Simulation summary

When the carbon-carbon pair (C$_\text{O}$–C$_\text{O}$) in low quartz (silicon(IV) oxide) (charge 0, atom: C with 1 C at 1.39 Å and 2 Si at 1.86 to 1.89 Å, part of the defect) is calculated with r²SCAN, the ground-state q$_{Bader}$(C) is -1.42 e.